Calculated properties

[DFT-PBEsol] BiIn3Ag12 in Im-3m, no. 229, -3.6% uniaxial strain along [001]: cell volume per atom = 18.2 Å³/atom
[HISS] Ni12AlP3 in P4/mmm, +0.8% biaxial strain in the (100) plane: cell volume per atom = 10.3 Å³/atom
[DFT-PBEsol] CsVN2 in Fd-3m, -0.5% uniaxial strain along [110]: cell volume per atom = 17.8 Å³/atom
[PET-OMAD-S (machine-learned potential)] PtAgB in P-3m1, no. 164, -2% uniaxial strain along [11-20]: cell volume per atom = 13.1 Å³/atom
[DFT-PBEsol] AlNaMg2Se4 in I-42m, no. 121: cell volume per atom = 26.2 Å³/atom
[AM05] Al2S3 in Imm2: cell volume per atom = 21.7 Å³/atom
[DFT (r2SCAN)] VZr3O in Cmcm, no. 63, spins ferromagnetic: cell volume per atom = 17.3 Å³/atom
[MACE-MPA-0 (machine-learned potential)] MnNaCs2H6 in P-3m1, no. 164: cell volume per atom = 18.8 Å³/atom
[DFT-PBEsol] Ti2FeIr2PdZn2 in P-4m2: cell volume per atom = 13.5 Å³/atom
[PET-OMat-S (machine-learned potential)] Al2WTi2 in C2/m, no. 12, +1.2% biaxial strain in the (001) plane: cell volume per atom = 16.4 Å³/atom
[LAK] In3AlP2Sb2 in P3m1, +1% biaxial strain in the (10-10) plane: cell volume per atom = 30.6 Å³/atom
[DFT (r2SCAN)] MgTiF6 (magnesium fluorotitanate) in Fm-3m, no. 225: cell volume per atom = 14.1 Å³/atom